Calculated properties

crystal	space group	method	B_0 [GPa]
Ba₃Ag₃Cd₂GaGe₆	F222, #22	PET-OMat-S (machine-learned potential)	50
sodium titanium nitride (Na₂TiN₂)	P-3m1, #164	HISS	41
intermetallic Ba₂IrCuGa₄	Amm2, #38	PET-MAD-S 1.6 (machine-learned potential)	58
BeAl₂SiN₄	I-42m, #121	r2SCAN	220